Computed values

compound, space group, system, functional, computed bandgap energy [eV], lab value
Ag3InGa2Se6, "C2/m, #12", -, vdW-DF, 0.00, -
Cs2AgCoCl6, "P-3m1, #164", using the Rb2AgCoCl6 cell parameters, HSE06, 2.39, -
PdAl2, Fm-3m, -0.5% biaxial strain in the (110) plane, HSE12s, 0.00, -
YOs2Ge2, I4/mmm, -, GGA-PBEsol, 0.00, -
Ti4MoGeSi2, "Imm2, #44", -1.2% (001) biaxial strain, HISS, 0.00, -
C10H8BrN3O2, "P2_1/m, #11", -, TPSSh, 3.16, -
Hf3TiS5Se3, P3m1, -, HSE06+D3(BJ), 0.44, -
cubic Laves phase Au2Pb, -, -1.5% (001) biaxial strain, AM05, 0.00, "unstrained Au2Pb (Fd-3m): band gap 0 eV (a metal, no gap)"